crystal	symmetry	system	method	result
LaSnPb2	P4/mmm	-	r²SCAN	elastic stiffness constant C33 73.16 GPa; elastic stiffness constant C44 29.25 GPa; Hill-averaged Poisson ratio 0.312; polycrystalline P-wave velocity 2.999 km/s; polycrystalline shear wave velocity 1.567 km/s; θD from elastic constants 169.1 K
CdCl2-type CoCl2	R-3m	-	DFT-LDA	elastic stiffness constant C33 42.08 GPa; elastic stiffness constant C44 8.28 GPa; Hill-averaged Poisson ratio 0.359
KSrI3	P4/mbm	-	GGA-PBE	elastic stiffness constant C33 36.44 GPa; elastic stiffness constant C44 4.18 GPa; Hill-averaged Poisson ratio 0.331
MgSnN2	P-4m2	-	GGA-PBE	elastic stiffness constant C33 165.3 GPa; elastic stiffness constant C44 88.77 GPa; Hill-averaged Poisson ratio 0.287; polycrystalline P-wave velocity 6.426 km/s; polycrystalline shear wave velocity 3.513 km/s; θD from elastic constants 481.0 K
SnGeO4	I4_1/a, no. 88	-	r²SCAN	elastic stiffness constant C33 208.7 GPa; elastic stiffness constant C44 37.80 GPa
HfS2	P-3m1, no. 164	in the HfSe2 lattice	PBE+D3(BJ)	elastic stiffness constant C33 9.13 GPa; elastic stiffness constant C44 5.22 GPa
HfZrSn2O8	P-4m2, no. 115	-	GGA-PBEsol	elastic stiffness constant C33 222.1 GPa; elastic stiffness constant C44 23.99 GPa; Hill-averaged Poisson ratio 0.387; polycrystalline P-wave velocity 6.055 km/s; polycrystalline shear wave velocity 2.598 km/s; θD from elastic constants 362.8 K
Al2AsSb	P-4m2	-	GGA-PBE	elastic stiffness constant C33 88.88 GPa; elastic stiffness constant C44 43.12 GPa